Simulation summary

* cubic In2O3 (space group Ia-3) in which Sn replaces 3.12% of the In atoms (9.5×10²⁰ cm⁻³), periodic array of neutral dopants, site beside 6 O, at the undoped r2SCAN lattice, a competing form, moved to the site beside 6 O, site symmetry 2: DFT (r2SCAN) (remark: not checked against measurements) energy relative to the preferred form with site symmetry -3 0.070 eV, mean radius R_1 of the first coordination shell of Sn 2.107 angstrom, shortest distance from Sn to an atom in its first coordination shell 2.064 angstrom, length of the longest bond between tin and its nearest neighbours 2.147 angstrom, shift of Sn away from its nominal lattice site 0.01 angstrom